{"formula": "RbKNiP₂ (rubidium potassium nickel phosphide)", "sg": "Cmcm", "xc": "DFT-r2SCAN", "magnetic moment per atom [μB/atom]": 0.00}
{"formula": "La₃Ga intermetallic", "sg": "Cmcm", "xc": "DFT-PBE", "volume per atom [A^3/atom]": 32.4}
{"formula": "GaSi2N2", "sg": "P-3m1", "xc": "r2SCAN+rVV10", "volume per atom [A^3/atom]": 13.8}
{"formula": "KTa3O5F6", "sg": "R32", "xc": "DFT-r2SCAN", "crystal density [g/cm3]": 4.96, "cohesive energy [eV atom⁻¹]": 6.25}
{"formula": "TaO₃H", "sg": "Cc", "xc": "r2SCAN+rVV10", "formation energy [eV atom⁻¹]": -2.45}
{"formula": "CsWF₇ (cesium tungsten fluoride)", "sg": "R3", "xc": "DFT-HSE06", "theoretical minimum vertical gap between the valence and conduction bands [eV]": 6.45}
{"formula": "ZnIn₂Te₄ (zinc indium telluride)", "sg": "I4̄2m", "case": "start: r²SCAN", "xc": "derived from G0W0 from r2SCAN", "theoretical G0W0 bandgap mismatch relative to a target of 1.7 eV [eV]": 0.02}
{"formula": "HgLa₂O₂Se₂", "sg": "P4₂/nmc", "xc": "r2SCAN, of the electrons alone, at long wavelengths", "n": 2.594, "refractive index anisotropy (Δn)": 0.104}